DFT results

amorphous In-Zn-O with In:Zn = 5:1, In atom (bonded to 5 O; to 6 O without the defect; 2.65 Å from the defect) at an O vacancy (charge 0; the missing O was bonded to 4 In; nearest metals In at 1.9 Å, In at 2.3 Å, In at 2.5 Å, In at 2.7 Å and Zn at 3.1 Å) by LAK on r2SCAN geometries (remark: such values missed their lab check, which had only other elements; a learned potential made the glass; it may ionize in a larger cell) -> quadrupole coupling C_Q of ¹¹⁵In 272 MHz
amorphous In-Ga-O with In:Ga = 3:1, In atom (bonded to 5 O; 2.84 Å from the defect) at an O vacancy (charge +2; the missing O was bonded to 3 In; nearest metals In at 2.4 Å, In at 2.6 Å, In at 2.8 Å, In at 2.8 Å and Ga at 2.9 Å) by LAK on r2SCAN geometries (remark: such values missed their lab check, which had only other elements; a learned potential made the glass) -> quadrupole coupling C_Q of ¹¹⁵In 264 MHz
amorphous In-Ga-Zn-O (In:Ga:Zn = 5:1:6), In atom (bonded to 6 O; to 5 O without the defect; 2.88 Å from the defect) at interstitial H (charge -1; as a hydroxyl; nearest metals Zn at 2.2 Å, Zn at 2.4 Å, In at 2.5 Å, Zn at 2.7 Å and In at 2.7 Å) by r2SCAN (remark: such values missed their lab check, which had only other elements; a learned potential made the glass; it may ionize in a larger cell; metals trap two of the electrons, and in HSE06 such forms are almost never as stable as charge +1; the sign means little, as η is near 1) -> quadrupole coupling C_Q of ¹¹⁵In 221 MHz, field-gradient asymmetry η 0.92
amorphous In-Ga oxide (In:Ga = 2:1), In atom (bonded to 5 O at 2.11 to 2.24 Å), defect-free, quenched sample 3 by LAK on r2SCAN geometries (remark: such values missed their lab check, which had only other elements; a learned potential made the glass) -> quadrupole coupling C_Q of ¹¹⁵In 130 MHz
amorphous In-Ga-Zn-O (In:Ga:Zn = 4:1:1), In atom (bonded to 5 O; 3.21 Å from the defect) at interstitial H (charge -1; as H on metal; nearest metals Zn at 1.6 Å, In at 2.4 Å, Ga at 2.9 Å, In at 3.0 Å and In at 3.0 Å) by HSE06 on r2SCAN geometries (remark: such values missed their lab check, which had only other elements; a learned potential made the glass; usually not the lowest form at this charge) -> quadrupole coupling C_Q of ¹¹⁵In -232 MHz
amorphous In-Ga-Zn-O (In:Ga:Zn = 5:1:3), In atom (bonded to 5 O; 3.78 Å from the defect) at an O vacancy with one H 3.7 Å away (charge +1; as H on metal; the missing O was bonded to 3 In and 1 Zn; the metals nearest to the vacant site are Zn at 1.6 Å, In at 2.1 Å, In at 2.6 Å, Zn at 3.0 Å and In at 3.0 Å) by LAK on r2SCAN geometries (remark: such values missed their lab check, which had only other elements; a learned potential made the glass) -> quadrupole coupling C_Q of ¹¹⁵In -215 MHz
In₂O₃ in the amorphous state, In atom (bonded to 5 O; to 6 O without the defect; 2.12 Å from the defect) at an O vacancy (charge 0; the missing O was bonded to 4 In; nearest metals In at 2.0 Å, In at 2.1 Å, In at 2.3 Å, In at 2.8 Å and In at 3.4 Å) by r2SCAN (remark: such values missed their lab check, which had only other elements; a learned potential made the glass; the structure isn't a minimum in HSE06; it may ionize in a larger cell) -> quadrupole coupling C_Q of ¹¹⁵In -103 MHz, field-gradient asymmetry η 0.42
amorphous In-Ga-O with In:Ga = 1:2, In atom (bonded to 5 O; 2.87 Å from the defect) at interstitial H (charge +1; as a hydroxyl; nearest metals Ga at 2.5 Å, In at 2.9 Å, In at 2.9 Å, Ga at 3.0 Å and Ga at 3.2 Å) by LAK on r2SCAN geometries (remark: such values missed their lab check, which had only other elements; a learned potential made the glass; the structure isn't a minimum in HSE06) -> quadrupole coupling C_Q of ¹¹⁵In -218 MHz
amorphous In-Ga-Zn-O (In:Ga:Zn = 2:1:2), In atom (bonded to 4 O at 2.04 to 2.15 Å), defect-free, quenched sample 7 by LAK on r2SCAN geometries (remark: such values missed their lab check, which had only other elements; a learned potential made the glass) -> quadrupole coupling C_Q of ¹¹⁵In 256 MHz
amorphous In-Ga-Zn-O (In:Ga:Zn = 3:2:1), In atom (bonded to 5 O; 4.00 Å from the defect) at interstitial H (charge -1; as H on metal; nearest metals Zn at 1.6 Å, In at 1.9 Å, In at 2.8 Å, Ga at 3.1 Å and In at 3.4 Å) by r2SCAN (remark: such values missed their lab check, which had only other elements; a learned potential made the glass; usually not the lowest form at this charge; includes a lasting rearrangement of the glass; the sign means little, as η is near 1) -> quadrupole coupling C_Q of ¹¹⁵In -111 MHz, field-gradient asymmetry η 0.95
amorphous In-Ga-Zn-O (In:Ga:Zn = 1:4:1), In atom (bonded to 6 O at 2.12 to 2.42 Å), defect-free, quenched sample 3 by r2SCAN with semicore states (remark: such values missed their lab check, which had only other elements; a learned potential made the glass) -> quadrupole coupling C_Q of ¹¹⁵In -105 MHz
amorphous In-Zn oxide (In:Zn = 2:1), In atom (bonded to 6 O; 3.60 Å from the defect) at interstitial H (charge -1; as a hydroxyl; nearest metals Zn at 2.3 Å, Zn at 2.4 Å, Zn at 2.7 Å, In at 2.7 Å and In at 3.0 Å) by LAK on r2SCAN geometries (remark: such values missed their lab check, which had only other elements; a learned potential made the glass; it may ionize in a larger cell; metals trap two of the electrons, and in HSE06 such forms are almost never as stable as charge +1) -> quadrupole coupling C_Q of ¹¹⁵In 212 MHz